LaAu<sub>2</sub>ZnAl<sub>2</sub> (space group P-3m1), (11-20) slab, 6.6 Å slab by HSE06 → work function 4.0 eV
Mg<sub>2</sub>Sc<sub>2</sub>Zr, (001)-cut slab, with a thickness of about 11 Å, orientation given in the ordered crystal's own axes by vdW-DF-cx → work function 2.5 eV
SrPt<sub>2</sub>GaGe (space group P4/nmm), (100) slab, 8.6 Å slab by HSE06 → work function 3.6 eV
Ge<sub>6</sub>SnSe<sub>8</sub>, I<sub>Se</sub> (site 4 of 4) in a sheet, on 1 of 16 sublattice sites by BEEF-vdW (remark: doubtful) → work function 4.9 eV
Ti<sub>2</sub>Ge (space group I4/mcm), (101) slab, 11.7 Å slab by LDA → work function 3.7 eV
WNi<sub>3</sub> (space group P6<sub>3</sub>/mmc), (0001) slab, 8.4 Å slab by HSE06 → work function 5.2 eV
Mg<sub>3</sub>Sc<sub>4</sub>Hf (space group P4/mmm), (110) slab, 6.8 Å slab by r2SCAN+SOC → work function 3.3 eV
ZrTaCSn (space group P-3m1), (11-20) slab, 8.2 Å slab by vdW-DF-C09 → work function 3.5 eV
Fe<sub>4</sub>Co<sub>4</sub>Ni<sub>5</sub> (space group I4/m), (100) slab, 8.9 Å slab by r²SCAN → work function 4.2 eV
V<sub>2</sub>MoRu<sub>3</sub> (space group P4/mmm), (110) slab, 8.2 Å slab by LDA → work function 4.6 eV
Sr<sub>2</sub>Zn<sub>3</sub> (space group Cmce), (110) slab, 5.0 Å slab by PBEsol → work function 2.4 eV
BaIrIn2 (space group Cmcm), (001) surface, 4.0 Å film by WC (remark: doubtful) → work function 3.4 eV
NbV<sub>6</sub>Mo<sub>2</sub> (space group C2/m), (100) slab, 9.1 Å slab by r2SCAN+D3(BJ)-ATM+SOC → work function 4.0 eV
Ca<sub>2</sub>BiAs (space group P4/mmm), (110) slab, 7.5 Å slab by r2SCAN+SOC → work function 3.8 eV
YScIrZn, (110)-cut slab, roughly 10 Å in thickness, outermost Sc sites occupied by Zr by optB88-vdW → work function 2.9 eV
UAuSn (space group P6<sub>3</sub>/mmc), (11-20) slab, 7.5 Å slab by r²SCAN → work function 3.9 eV